Q: What does HSE06 give for Pt on Zn's site in wurtzite ZnO (P63mc) (charge +2, spin 1, about C3v symmetry, nucleus: O with 1 Pt at 2.01 Å and 3 Zn at 2.02 to 2.07 Å, 2.01 Å from the atom with the most spin, mean of 3 alike) (remark: the ground state is unsure)?
A: The ¹⁷O A-tensor eigenvalue of smallest magnitude is -4.48 MHz, the principal component of A(¹⁷O) with the second-largest magnitude is -27.9 MHz, the largest-magnitude principal value of the ¹⁷O hyperfine tensor is -51.3 MHz and the core-polarisation term of the isotropic ¹⁷O HFCC is 19.6 MHz.

Task: estimate the HISS result for an As dangling bond (backed by one Al, one Ga and one In) near the interface of Al2O3 on As-terminated In0.5Ga0.5As(001) (1.0 Å into the In0.5Ga0.5As from interface 2, the lower As-terminated (001) face of In0.5Ga0.5As against Al2O3, total charge +1, reaction: As-H + H in a bond of the channel → bare As + H2) (remark: one path at one site in one model; the bonds that change differ from those named; not checked against measurements).
Answer: ΔE = E_final − E_initial 1.59 eV

Task: estimate the RPBE ΔSCF on r²SCAN+rVV10 geometries result for a surface Cu atom (bonded to 9 Cu, and to N of the adsorbate; 0.2 Å above the adsorbate-free surface's top heavy atom; one of 2 alike) beside the adsorbed product of the step aniline → NHPh* + H* (aniline dissociates at a bond to H) on bare Cu(111) slab (adsorbate coverage of 1.14 per nm²) (remark: its lab check passed, but had no case like this; the product may have lower forms).
Answer: Cu 2p3/2 core-electron binding energy (CEBE) from E_F on a scale anchored to one measured line 932.46 eV and Cu 2p3/2 CLS relative to the substrate component -0.35 eV

Task: estimate the PBE0-D3(BJ)//ωB97X-D3(BJ) result for the gas-phase dissociative electron attachment e⁻ + ZrMeCl → ZrCl + CH3⁻ (remark: not checked against measurements; a ground state's spin is unsure).
Answer: 0 K thermochemical threshold energy 3.11 eV

Q: What does r²SCAN+rVV10//rev-vdW-DF2 give for the reaction Ru(chd)(CO)3* → Ru(cyclo[CH2CHCHCHCHCH])(CO)3* + H* on Ru/Si-terminated CsCl-type RuSi(110) (chd: 1,3-cyclohexadiene) (remark: this method puts whole depositions too far uphill)?
A: The reaction energy relative to isolated adsorbed species, without coadsorbate interactions is -1.21 eV.

Task: estimate the PBEsol result for the close-packed ledge of type A, with a fourfold microfacet, on (111)-oriented surfaces of cobalt disilicide (CoSi2) (fluorite phase, 8-coordinate Si atom (bond cutoff 2.76 Å) on the unreconstructed (223) vicinal surface, steps one trilayer high, 15.2 Å wide terraces capped by a full Si–Co–Si trilayer, edge termination favoured by PBEsol at midpoint chemical potentials, Si-rich by 1 atom per repeat compared with crystal and terraces, with minimum coordination 5 at Si).
Answer: atomic shift from the bulk-truncated position perpendicular to the vicinal plane (positive toward the vacuum) 0.04 Å and average change from bulk in the lengths of bonds to neighboring atoms 0.1 %

Q: What does transition-state theory on HSE06-D3(BJ)//r²SCAN+rVV10 give for TiI4 adsorbed on a-SiO2 (4.1 OH/nm²) (supercell area 1.45 nm², p_gas = 10 Pa) (remark: not checked against measurements; one patch of a glass that a learned potential made; the slab has a lower form)?
A: The common logarithm of the fraction of sites occupied by the intact molecule at equilibrium at 250 °C, disregarding reactions is -4.8.

Q: What does r²SCAN+rVV10 give for HfCl4 on the clean bixbyite In2O3(111) surface (molecularly adsorbed at 0.56 per nm²) (remark: partly dissociated, with a bond stretched by over 18%; at best metastable, as a reacted form is lower in r2SCAN+rVV10)?
A: The adsorbate net charge from Bader analysis is -0.13 e and the adsorption-induced vacuum level shift is 0.66 eV.

Q: What does r²SCAN with HSE06 band edges give for a phosphorus interstitial in gallium nitride (GaN) (under the most favourable growth conditions for the dopant, Δμ_P = -0.78 eV relative to the elemental phase) (remark: a lower state may be missing; not checked against measurements)?
A: The formation energy E_f of the defect with charge +1 for a Fermi level at the top of the valence band is 5.76 eV, the formation energy E_f of the defect with charge 0 for a Fermi level at the top of the valence band is 7.43 eV, the formation energy E_f of the defect with charge -1 for a Fermi level at the top of the valence band is 10.32 eV and the formation energy with the Fermi level at midgap is 7.37 eV.

Task: estimate the LC-ωPBE-D3(BJ)/SMD//B3LYP-D4 result for aqueous In-O scission with HBr as the etching species (In(OH)2(H2O)-OIn(OH)2(H2O) cluster for In2O3) (1 M pre-complexed etchant, +3 explicit H2O, new metal-ligand bond forms first) (remark: this method missed its lab check; includes the metal's uptake of water; the metal may hold too few waters; forms with a further bridge, which can be much lower, were left out).
Answer: relative Gibbs energy of the pre-reactive complex (25 °C, separated reactants as zero) -81.1 kJ/mol, ΔG‡(TS1) vs. separated reactants (In–Br formation, 25 °C) -74.0 kJ/mol, ΔG of TS2 vs. separated reactants (In–O cleavage, 25 °C) -82.1 kJ/mol and ΔG of the product complex vs. separated reactants (25 °C) -90.1 kJ/mol

Q: What does TASK on r²SCAN geometries give for SnO2 (P42/mnm) with Br on 3.12% of the O sites (1.7×10²¹ cm⁻³) (periodic array of neutral dopants, at the undoped r2SCAN lattice, site symmetry m, no spin-orbit coupling) (remark: not checked against measurements; another form is close in energy, and other methods may prefer it)?
A: The change in energy with doping of the lowest level arising from valence band edge splitting is -0.539 eV, the spectral weight in the lowest-energy level arising from valence band edge splitting is 7 %, the energy shift upon doping of the second-lowest component of the split valence band maximum is -0.015 eV and the SW of the 2nd-lowest VBM sublevel is 81 %.

Q: What does LAK ΔSCF on r²SCAN geometries give for an In atom (neighbours O at 2.07, 2.07, 2.10, 2.12 and 2.48 Å; nearest metal In at 2.98 Å; 2.34 Å from the defect) at interstitial H (charge +1; as a hydroxyl; nearest metals In at 2.3 Å, Ga at 2.4 Å, In at 2.5 Å, Ga at 2.6 Å and Ga at 2.9 Å) in amorphous InGaZnO4 (remark: not checked against measurements; a learned potential made the glass; without the cell's charged background, about 0.2 eV higher per unit of positive charge)?
A: The In 3d BE shift vs. mean In BE of the defect-free film is 0.30 eV.

Q: What does r2SCAN give for an iridium atom occupying a zirconium lattice site in tetragonal zirconia?
A: The nearest-neighbour Ir–O distance, charge state +7 is 1.82 Å, the displacement of Ir from the lattice site in charge state +7 is 0.05 Å, the nearest-neighbour Ir–O distance, charge state +5 is 1.86 Å, the displacement of Ir from the lattice site in charge state +5 is 0.16 Å, the nearest-neighbour Ir–O distance, charge state -1 is 2.03 Å and the displacement of Ir from the lattice site in charge state -1 is 0.42 Å.

Q: What does r2SCAN give for an O atom (neighbours Ga at 1.85 Å (which has 3 O), Ga at 1.89 Å (5 O), Ga at 1.99 Å (5 O); 5.03 Å from the defect) at an O vacancy holding two H (charge +1; as one H on metal and a hydroxyl; the missing O was bonded to 3 Ga; nearest metals Ga at 2.0 Å, Ga at 2.2 Å, Ga at 2.6 Å, Ga at 2.7 Å and Ga at 2.9 Å) in amorphous Ga2O3 (remark: not checked against measurements; a learned potential made the glass; this form is never the stable one in HSE06)?
A: The isotropic component of the ¹⁷O hyperfine tensor is -66.5 MHz, the ¹⁷O hyperfine tensor eigenvalue closest to zero is -56.2 MHz, the principal value of A(¹⁷O) with the second-largest magnitude is -57.2 MHz and the largest-magnitude principal value of the ¹⁷O hyperfine tensor is -86.2 MHz.

Q: What does LAK give for ScIrGe (Pnma, no. 62) (structure optimized with r2SCAN, axes chosen so that c > a > b)?
A: The resistivity–mean free path product for transport along a, constant-λ approximation is 71.1 ×10⁻¹⁶ Ω m², the b-axis ρ₀λ figure of merit in the constant-mean-free-path approximation is 46.0 ×10⁻¹⁶ Ω m², the (ρ₀λ)_c, constant mean free path is 43.3 ×10⁻¹⁶ Ω m² and the ρ×λ figure of merit (constant mean free path, from the isotropic average of the conductivity tensor) is 51.0 ×10⁻¹⁶ Ω m².

Task: estimate the r²SCAN+rVV10 result for the band of the antisymmetric deformation of GeH3 bonded to Si (one mode per cell) at the reacting site after the step Ge2H6(g) → GeH3* + GeH3* (at neighbouring atoms of two dimers in one row (bare Si and bare Ge)) on (2×1) Si(001) with H termination everywhere else (A_cell = 2.4 nm²) (remark: the product may have lower forms).
Answer: ν̃_harm 883 cm^-1 and harmonic wavenumber with deuterium substituted for hydrogen 628 cm^-1

Q: What does r²SCAN+rVV10 + spin-orbit coupling give for Re_Mo+V_Te defect complex in free-standing 2H-MoTe2 single layer (remark: such values missed their lab check)?
A: The donor level (+/0) above E_v is 0.10 eV, the donor level (+/0) below E_c is 0.93 eV, the ε(+1/0) vs. vacuum is -4.84 eV, the acceptor level (0/−) above E_v is 0.89 eV, the acceptor level (0/−) below E_c is 0.15 eV and the ε(0/-1) vs. vacuum is -4.06 eV.

Q: What does RPBE//r²SCAN+rVV10 give for the reaction Al* + 3 F* + CH3OH(g) → Al vacancy + AlF2(OCH3)(g) + HF(g) at a top Al atom (originally bonded to 2 O and 2 F) on amorphous Al2O3 with 7.2×10¹⁴ F atoms/cm² (A = 1.11 nm² per surface cell) (remark: r2SCAN+rVV10 missed its lab check on which materials etch; one patch of a glass that a learned potential made; the surface is metastable, as it has a lower form)?
A: The energy of the overall reaction per atom removed is 2.27 eV.

Task: estimate the r²SCAN-D4/SMD//B3LYP-D4 with 12 explicit outer waters result for the aqueous equilibrium [In(H2O)6]³⁺ + C6H5O⁻ ⇌ [In(C6H5O)(H2O)5]²⁺ + H2O (ligand, in any protonation state: phenolate) (remark: the same calculation in ωB97M-V/SMD missed its lab check; the method's mean absolute error on like measurements is 1.9 log units).
Answer: log10 of the stability constant at 25 °C 5.1

Q: What does CCSD(T)//PBE0-D3(BJ) give for the gas-phase reaction SnF4 + H2S → SnF3(SH) + HF (remark: not checked against measurements; the barrier from the reactants' complex may be much higher)?
A: The ΔH^‡ at 298 K for one step, referenced to isolated reactants is 18.9 kJ/mol.

Task: estimate the DD-RSH-CAM result for a carbon atom occupying an oxygen lattice site in dysprosium oxide (Dy2O3) (Ia-3, no. 206) (remark: a charge may not be stable; the host's gap may be too wide; 4f levels left out).
Answer: transition level (4+/3+) above E_v 3.55 eV, transition level (4+/3+) below E_c 3.19 eV, triple donor level (3+/2+) above E_v 3.60 eV and triple donor level (3+/2+) below E_c 3.14 eV

Q: What does r2SCAN give for a carbon atom occupying a nitrogen lattice site adjacent to a carbon atom occupying a nitrogen lattice site in beta-silicon nitride (q = 0, N site (3 × Si, 1.73 Å))?
A: The mean Bader charge per atom for 6 Si atoms lying 2.3 Å from the defect center is 3.00 e, the mean Bader charge per atom for 3 N atoms lying 2.6 Å from the defect center is -2.31 e and the mean Bader charge per atom for 5 N atoms lying 3.2 Å from the defect center is -2.32 e.

Q: What does rev-vdW-DF2 give for the reaction Ru(chd)(CO)3* → Ru(cyclo[CH2CHCHCHCHCH])(CO)3* + H* on Ru(10-15) (chd: 1,3-cyclohexadiene) (remark: this method missed its lab check; the barrier may be far too high, as the path may not begin at the reactant's lowest pose; it probably has a faster way to split)?
A: The transition-state energy relative to the adsorbed reactant is 0.83 eV and the E_TS relative to the gas-phase reactant is -3.24 eV.

Q: What does PBE0-D3(BJ)//ωB97X-D3(BJ) give for the EI fragmentation Se(SiH3)Cl + e⁻ → [SiH3]⁺ + SeCl + 2e⁻ (gas phase) (remark: not checked against measurements)?
A: The 0 K thermochemical threshold energy is 11.15 eV.

Q: What does HSE06-D3//r²SCAN+rVV10 give for Ru(EtCp)2 adsorbed on chlorinated monoclinic HfO2(-111), with 2.3 terminal Cl and 6.9 bridging Cl per nm² (molecularly adsorbed at 0.76 per nm²) (remark: not checked against measurements)?
A: The E_ad (negative values indicate attraction to the surface) is -0.87 eV.

Task: estimate the LDA result for α-PbO2-type TiO2 co-doped with 1 Sc on Ti sites and 1 F on O sites in 16 formula units (most favorable arrangement found, no external stress) (remark: the same calculation in r2SCAN+rVV10 missed its lab check; these methods wrongly put other TiO2 phases below rutile; the α-PbO2-type cell's phonons weren't tested).
Answer: energy relative to rutile -24.6 meV per formula unit

Q: What does HSE06//r²SCAN+rVV10 give for MgO(111) pre-hydroxylated to 13.1 bridging OH/nm², with 1.1 OH/nm² subsequently displaced by Cl (A = 0.92 nm² per surface cell)?
A: The highest occupied energy level in the top half of the slab with respect to vacuum is -5.47 eV and the CBM of the slab's upper half vs. vacuum is -0.77 eV.

Q: What does HSE06 on r²SCAN geometries give for a Zn atom (bonded to 4 O; 2.97 Å from the defect) at interstitial H (charge -1; as a hydroxyl; nearest metals Zn at 2.4 Å, Zn at 2.5 Å, Zn at 2.6 Å, Ga at 2.6 Å and Zn at 3.0 Å) in amorphous In-Ga-Zn oxide (In:Ga:Zn = 1:3:6) (remark: such values missed their lab check; a learned potential made the glass; metals trap two of the electrons, and in HSE06 such forms are almost never as stable as charge +1; includes a lasting rearrangement of the glass)?
A: The zinc-67 quadrupolar coupling C_Q is 22.5 MHz.

Task: estimate the rev-vdW-DF2 result for gaseous Al3(OMe)3Cl6 (from the crystal with space group P21/c, 4 formula units per primitive cell).
Answer: dipole moment magnitude 2.28 D, lowest harmonic vibrational frequency 18 cm^-1, average Al–Cl bond length 2.107 Å and average Al–O bond length 1.834 Å

Q: What does ωB97M-V//ωB97X-D3(BJ) give for removal of one neutral fluorine atom from gaseous C2F3Cl⁻ to leave CF2CCl⁻ (parent molecule: chlorotrifluoroethylene) (remark: not checked against measurements)?
A: The 0 K dissociation energy is 2.83 eV.

Q: What does r2SCAN give for near-interfacial V_O defect containing 2 added F atoms, a-SiO2 on a-InGaZnO4 (depth in a-InGaZnO4 = 3.3 Å, relative to interface 1) (remark: one site in one model; includes a wider rearrangement of the stack; a lower structure may be missing; not checked against measurements)?
A: The E_bind(2 F) referenced to free atoms, positive for binding, at E_F = E_V of a-InGaZnO4 is 5.72 eV, the total detachment energy of 2 F to free atoms, Fermi level at midgap of amorphous InGaZnO4 is 7.23 eV and the energy released on binding 2 free F atoms, for E_F = E_CBM of amorphous InGaZnO4 is 8.74 eV.

Task: estimate the ωB97M-V//ωB97X-D3(BJ) result for e + PtO(OH) → O + Pt(OH)+ + 2e (dissociative ionization, gas phase) (remark: not checked against measurements; unsure, as CCSD(T) disagrees).
Answer: 0 K thermochemical threshold energy 13.18 eV